Calculated properties

crystal, symmetry, theory, volume per atom [Å³ per atom]
Ti8MnGe2, Immm, r2SCAN, 16